Simulation summary

| crystal | space group | theory | remark | result |
|---|---|---|---|---|
| LaHgAsO | P4/nmm | r²SCAN | without LO-TO splitting | highest optical phonon frequency at Γ 382 cm^-1 |
| InGaPSb | Cm | PET-OMAD-S (machine-learned potential) | - | atomic volume 26.7 Å3/atom |